Calculated properties

DFT-HSE06 gives Hg₂AsCl₂ (C2/m) a calculated direct gap Eg^dir of 2.75 eV.
DFT-HSE06 gives BaAg2ZrS4 (I222) a calculated direct gap Eg^dir of 2.04 eV and a crystal density of 4.63 g/cm³.
r2SCAN+D4 predicts that ordered PSe₀.₅S₀.₅ (Cc) has a calculated direct gap Eg^dir of 2.40 eV.
DFT-HSE06 predicts that TaI₂Cl₂ (Immm) has a calculated direct gap Eg^dir of 2.01 eV and a calculated Eg (with SOC) of 1.93 eV.